Calculated properties

Task: estimate the HSE06 result for BCo2In2La (P4/mmm) (remark: doubtful; without LO-TO splitting).
Answer: highest Γ-point phonon frequency 435 cm-1

Task: estimate the PBEsol result for CdPb4S3Se2 (I4mm) ((110)-plane biaxial strain: +2.25%) (remark: without LO-TO splitting).
Answer: highest Γ-point phonon frequency 201 cm-1